Computed values

GGA-PBEsol run on (101) surface of α-cristobalite SiO₂ with 4.9 Q³ silanols/nm², band of the symmetric Al-C stretch of CH3 bonded to Al (the lower in wavenumber of 2 such; one mode per cell) at the reacting site after the step O-SiMe3* + Al2Me6 → O-Al2Me5* + SiMe4 (earlier: SiMe3(NMe2) binds at O-H and loses NMe2 as HNMe2), cell area 1.6 nm² (remark: such values missed their lab check in r2SCAN+rVV10; the product may have lower forms; less sure, as it couples to atoms that were held) finished: vibrational frequency in the harmonic approximation = 534 cm-1